According to optB88-vdW//rev-vdW-DF2, CH3CH(CH3)CH3 adsorbed on Al/Ir-terminated IrAl(110) (remark: the same calculation in rev-vdW-DF2 missed its lab check on binding energies) has a harmonic Gibbs free energy of adsorption at 10 Pa and 200 °C of 0.55 eV, a harmonic Gibbs free energy of adsorption at 10 Pa and 300 °C of 0.78 eV and a harmonic Gibbs free energy of adsorption at 10 Pa and 400 °C of 1.00 eV.
At the rev-vdW-DF2 level, CF₂O/Ir(211) (remark: this method missed its lab check on binding energies) shows a harmonic Gibbs free energy of adsorption at 10 Pa and 200 °C of 0.16 eV, a harmonic Gibbs free energy of adsorption at 10 Pa and 300 °C of 0.42 eV and a harmonic Gibbs free energy of adsorption at 10 Pa and 400 °C of 0.67 eV.
According to rev-vdW-DF2, Ni(iPr-dad)2 adsorbed on Si-terminated NiSi2(111) (iPr-dad: 1,4-diisopropyl-1,4-diazabutadiene) (remark: this method missed its lab check on binding energies) has a harmonic Gibbs free energy of adsorption at 10 Pa and 200 °C of 0.21 eV, a harmonic Gibbs free energy of adsorption at 10 Pa and 300 °C of 0.51 eV and a harmonic Gibbs free energy of adsorption at 10 Pa and 400 °C of 0.81 eV.
According to rev-vdW-DF2, Al(C₂H₅)₂Br adsorbate on Al₃Ta(110), Al-terminated (remark: this method missed its lab check on binding energies; some starts fell apart, so it may be short-lived) has a harmonic Gibbs free energy of adsorption at 10 Pa and 200 °C of -0.34 eV, a harmonic Gibbs free energy of adsorption at 10 Pa and 300 °C of -0.06 eV and a harmonic Gibbs free energy of adsorption at 10 Pa and 400 °C of 0.22 eV.
At the RPBE//rev-vdW-DF2 level, CH₃CHNCH₃ adsorbed at the (011) face of IrSi with Si termination (axis convention b < a < c) (remark: the same calculation in rev-vdW-DF2 missed its lab check on binding energies) shows a harmonic Gibbs free energy of adsorption at 10 Pa and 200 °C of 0.61 eV, a harmonic Gibbs free energy of adsorption at 10 Pa and 300 °C of 0.87 eV and a harmonic Gibbs free energy of adsorption at 10 Pa and 400 °C of 1.13 eV.
At the r2SCAN+rVV10//rev-vdW-DF2 level, SiH3I adsorbed on Si-terminated PtSi(011) (axes b < a < c) (remark: the same calculation in rev-vdW-DF2 missed its lab check on binding energies) shows a harmonic Gibbs free energy of adsorption at 10 Pa and 200 °C of 0.60 eV, a harmonic Gibbs free energy of adsorption at 10 Pa and 300 °C of 0.83 eV and a harmonic Gibbs free energy of adsorption at 10 Pa and 400 °C of 1.05 eV.
According to optB88-vdW//rev-vdW-DF2, HCHO adsorbed on Co(0001) (remark: the same calculation in rev-vdW-DF2 missed its lab check on binding energies) has a harmonic Gibbs free energy of adsorption at 10 Pa and 200 °C of 0.23 eV, a harmonic Gibbs free energy of adsorption at 10 Pa and 300 °C of 0.48 eV and a harmonic Gibbs free energy of adsorption at 10 Pa and 400 °C of 0.74 eV.
At the RPBE//rev-vdW-DF2 level, HF adsorbed on Si-terminated tetragonal MoSi2(112) (remark: the same calculation in rev-vdW-DF2 missed its lab check on binding energies) shows a harmonic Gibbs free energy of adsorption at 10 Pa and 200 °C of 0.84 eV, a harmonic Gibbs free energy of adsorption at 10 Pa and 300 °C of 1.02 eV and a harmonic Gibbs free energy of adsorption at 10 Pa and 400 °C of 1.21 eV.
At the optB88-vdW//rev-vdW-DF2 level, CH₂CCH₂ on Si-terminated MnP-type RhSi(011), axes b < a < c (remark: the same calculation in rev-vdW-DF2 missed its lab check on binding energies) shows a harmonic Gibbs free energy of adsorption at 10 Pa and 200 °C of -0.39 eV, a harmonic Gibbs free energy of adsorption at 10 Pa and 300 °C of -0.11 eV and a harmonic Gibbs free energy of adsorption at 10 Pa and 400 °C of 0.16 eV.
At the optB88-vdW//rev-vdW-DF2 level, Al(N(CH₃)₂)Br₂ adsorbed on Al-terminated Al₃Ti(110) (remark: the same calculation in rev-vdW-DF2 missed its lab check on binding energies) shows a harmonic Gibbs free energy of adsorption at 10 Pa and 200 °C of -1.12 eV, a harmonic Gibbs free energy of adsorption at 10 Pa and 300 °C of -0.83 eV and a harmonic Gibbs free energy of adsorption at 10 Pa and 400 °C of -0.54 eV.
At the rev-vdW-DF2 level, Ru(cod)(CO)3 adsorbed on Ru(0001) (cod: 1,5-cyclooctadiene) (remark: this method missed its lab check on binding energies; a ligand is bound by another atom than usual) shows a harmonic Gibbs free energy of adsorption at 10 Pa and 200 °C of -2.53 eV, a harmonic Gibbs free energy of adsorption at 10 Pa and 300 °C of -2.19 eV and a harmonic Gibbs free energy of adsorption at 10 Pa and 400 °C of -1.85 eV.
According to optB88-vdW//rev-vdW-DF2, RuO4 adsorbed on Al-terminated RuAl(100) (remark: the same calculation in rev-vdW-DF2 missed its lab check on binding energies; the surface itself rearranges) has a harmonic Gibbs free energy of adsorption at 10 Pa and 200 °C of -6.94 eV, a harmonic Gibbs free energy of adsorption at 10 Pa and 300 °C of -6.65 eV and a harmonic Gibbs free energy of adsorption at 10 Pa and 400 °C of -6.37 eV.
According to r2SCAN+rVV10//rev-vdW-DF2, NbF₅ adsorbate on NbSi₂(10-12), Si-terminated (remark: the same calculation in rev-vdW-DF2 missed its lab check on binding energies) has a harmonic Gibbs free energy of adsorption at 10 Pa and 200 °C of 0.34 eV, a harmonic Gibbs free energy of adsorption at 10 Pa and 300 °C of 0.61 eV and a harmonic Gibbs free energy of adsorption at 10 Pa and 400 °C of 0.88 eV.
At the optB88-vdW//rev-vdW-DF2 level, CH3F adsorbed on Al/Co-terminated CoAl(110) (remark: the same calculation in rev-vdW-DF2 missed its lab check on binding energies) shows a harmonic Gibbs free energy of adsorption at 10 Pa and 200 °C of 0.72 eV, a harmonic Gibbs free energy of adsorption at 10 Pa and 300 °C of 0.91 eV and a harmonic Gibbs free energy of adsorption at 10 Pa and 400 °C of 1.10 eV.
At the optB88-vdW//rev-vdW-DF2 level, NH₃ on the Si-terminated C49-TiSi₂(021) surface (a < c < b) (remark: the same calculation in rev-vdW-DF2 missed its lab check on binding energies) shows a harmonic Gibbs free energy of adsorption at 10 Pa and 200 °C of 0.45 eV, a harmonic Gibbs free energy of adsorption at 10 Pa and 300 °C of 0.68 eV and a harmonic Gibbs free energy of adsorption at 10 Pa and 400 °C of 0.91 eV.
According to r2SCAN+rVV10//rev-vdW-DF2, Al(N(CH₃)₂)Br₂/γ-TiAl(110) (Al termination) (remark: the same calculation in rev-vdW-DF2 missed its lab check on binding energies; the slab's lower magnetic state isn't used) has a harmonic Gibbs free energy of adsorption at 10 Pa and 200 °C of -1.22 eV, a harmonic Gibbs free energy of adsorption at 10 Pa and 300 °C of -0.93 eV and a harmonic Gibbs free energy of adsorption at 10 Pa and 400 °C of -0.64 eV.
According to rev-vdW-DF2, SiI₃OH adsorbate on Mo₃Si(110), Si-terminated (remark: this method missed its lab check on binding energies) has a harmonic Gibbs free energy of adsorption at 10 Pa and 200 °C of -0.91 eV, a harmonic Gibbs free energy of adsorption at 10 Pa and 300 °C of -0.63 eV and a harmonic Gibbs free energy of adsorption at 10 Pa and 400 °C of -0.34 eV.
At the r2SCAN+rVV10//rev-vdW-DF2 level, SiH₃Cl adsorbed on the Si-terminated TiSi(210) surface (b < c < a) (remark: the same calculation in rev-vdW-DF2 missed its lab check on binding energies) shows a harmonic Gibbs free energy of adsorption at 10 Pa and 200 °C of -0.21 eV, a harmonic Gibbs free energy of adsorption at 10 Pa and 300 °C of 0.05 eV and a harmonic Gibbs free energy of adsorption at 10 Pa and 400 °C of 0.31 eV.
According to rev-vdW-DF2, AlHCl2 adsorbed on W(110) (remark: this method missed its lab check on binding energies) has a harmonic Gibbs free energy of adsorption at 10 Pa and 200 °C of -1.68 eV, a harmonic Gibbs free energy of adsorption at 10 Pa and 300 °C of -1.43 eV and a harmonic Gibbs free energy of adsorption at 10 Pa and 400 °C of -1.17 eV.
At the r2SCAN+rVV10//rev-vdW-DF2 level, CH₂NH adsorbate on CoSi₂(111), Si-terminated (remark: the same calculation in rev-vdW-DF2 missed its lab check on binding energies) shows a harmonic Gibbs free energy of adsorption at 10 Pa and 200 °C of -0.53 eV, a harmonic Gibbs free energy of adsorption at 10 Pa and 300 °C of -0.25 eV and a harmonic Gibbs free energy of adsorption at 10 Pa and 400 °C of 0.02 eV.
According to rev-vdW-DF2, AlCp adsorbed on Al/Rh-terminated RhAl(110) (remark: this method missed its lab check on binding energies) has a harmonic Gibbs free energy of adsorption at 10 Pa and 200 °C of -1.85 eV, a harmonic Gibbs free energy of adsorption at 10 Pa and 300 °C of -1.60 eV and a harmonic Gibbs free energy of adsorption at 10 Pa and 400 °C of -1.36 eV.
According to rev-vdW-DF2, TaCl₅ adsorbate on TaSi₂(10-12), Si-terminated (remark: this method missed its lab check on binding energies) has a harmonic Gibbs free energy of adsorption at 10 Pa and 200 °C of -0.35 eV, a harmonic Gibbs free energy of adsorption at 10 Pa and 300 °C of -0.06 eV and a harmonic Gibbs free energy of adsorption at 10 Pa and 400 °C of 0.23 eV.
According to optB88-vdW//rev-vdW-DF2, AlBr₃ on the Al/Sc-terminated (111) surface of Al₃Sc (remark: the same calculation in rev-vdW-DF2 missed its lab check on binding energies) has a harmonic Gibbs free energy of adsorption at 10 Pa and 200 °C of -0.82 eV, a harmonic Gibbs free energy of adsorption at 10 Pa and 300 °C of -0.57 eV and a harmonic Gibbs free energy of adsorption at 10 Pa and 400 °C of -0.33 eV.
At the RPBE//rev-vdW-DF2 level, Al(CH₃)I₂/Mo(110) (remark: the same calculation in rev-vdW-DF2 missed its lab check on binding energies; a bond is so stretched that an adsorbate may be little more than its pieces; a pose with a barely broken bond is lower; some starts fell apart, so it may be short-lived) shows a harmonic Gibbs free energy of adsorption at 10 Pa and 200 °C of -1.33 eV, a harmonic Gibbs free energy of adsorption at 10 Pa and 300 °C of -1.05 eV and a harmonic Gibbs free energy of adsorption at 10 Pa and 400 °C of -0.78 eV.
At the r2SCAN+rVV10//rev-vdW-DF2 level, SiF₂ adsorbate on Mo₅Si₃(110), Si-terminated (remark: the same calculation in rev-vdW-DF2 missed its lab check on binding energies) shows a harmonic Gibbs free energy of adsorption at 10 Pa and 200 °C of -1.32 eV, a harmonic Gibbs free energy of adsorption at 10 Pa and 300 °C of -1.06 eV and a harmonic Gibbs free energy of adsorption at 10 Pa and 400 °C of -0.82 eV.
According to optB88-vdW//rev-vdW-DF2, SiI3OC(CH3)(CHC(CH3)(O)) adsorbed on Ru/Si-terminated CsCl-type RuSi(110) (remark: the same calculation in rev-vdW-DF2 missed its lab check on binding energies; a lower, chelated state may have been missed) has a harmonic Gibbs free energy of adsorption at 10 Pa and 200 °C of -0.14 eV, a harmonic Gibbs free energy of adsorption at 10 Pa and 300 °C of 0.19 eV and a harmonic Gibbs free energy of adsorption at 10 Pa and 400 °C of 0.53 eV.
At the optB88-vdW//rev-vdW-DF2 level, SiCl₂ on the Co/Si-terminated (100) surface of CoSi (remark: the same calculation in rev-vdW-DF2 missed its lab check on binding energies) shows a harmonic Gibbs free energy of adsorption at 10 Pa and 200 °C of -0.97 eV, a harmonic Gibbs free energy of adsorption at 10 Pa and 300 °C of -0.71 eV and a harmonic Gibbs free energy of adsorption at 10 Pa and 400 °C of -0.45 eV.
According to RPBE//rev-vdW-DF2, the adsorbed (CH₃)₂NNH₂ species on the N-terminated (10-11) facet of ε-phase TaN (remark: the same calculation in rev-vdW-DF2 missed its lab check on binding energies) has a harmonic Gibbs free energy of adsorption at 10 Pa and 200 °C of 0.50 eV, a harmonic Gibbs free energy of adsorption at 10 Pa and 300 °C of 0.77 eV and a harmonic Gibbs free energy of adsorption at 10 Pa and 400 °C of 1.04 eV.
At the r2SCAN+rVV10//rev-vdW-DF2 level, Al(CH₂CHCH₂)(CH₃)₂ on the Al/Ni-terminated (110) surface of NiAl (remark: the same calculation in rev-vdW-DF2 missed its lab check on binding energies) shows a harmonic Gibbs free energy of adsorption at 10 Pa and 200 °C of -0.20 eV, a harmonic Gibbs free energy of adsorption at 10 Pa and 300 °C of 0.09 eV and a harmonic Gibbs free energy of adsorption at 10 Pa and 400 °C of 0.38 eV.
At the RPBE//rev-vdW-DF2 level, cyclo[C(CH2)CHCHCHCH] adsorbed on Rh(211) (remark: the same calculation in rev-vdW-DF2 missed its lab check on binding energies) shows a harmonic Gibbs free energy of adsorption at 10 Pa and 200 °C of -0.66 eV, a harmonic Gibbs free energy of adsorption at 10 Pa and 300 °C of -0.37 eV and a harmonic Gibbs free energy of adsorption at 10 Pa and 400 °C of -0.09 eV.
At the rev-vdW-DF2 level, cyclo-CH(CH₃)CH₂CH₂CH₂CH₂/HfN(100) (Hf/N termination) (remark: this method missed its lab check on binding energies; the program warned about an electronic state) shows a harmonic Gibbs free energy of adsorption at 10 Pa and 200 °C of 0.63 eV, a harmonic Gibbs free energy of adsorption at 10 Pa and 300 °C of 0.87 eV and a harmonic Gibbs free energy of adsorption at 10 Pa and 400 °C of 1.11 eV.
At the rev-vdW-DF2 level, adsorbed CH₃CH(OH)CH₂NCH₂ on the Ni-terminated (100) surface of δ-Ni₂Si (axis convention b < a < c) (remark: this method missed its lab check on binding energies) shows a harmonic Gibbs free energy of adsorption at 10 Pa and 200 °C of -0.48 eV, a harmonic Gibbs free energy of adsorption at 10 Pa and 300 °C of -0.20 eV and a harmonic Gibbs free energy of adsorption at 10 Pa and 400 °C of 0.08 eV.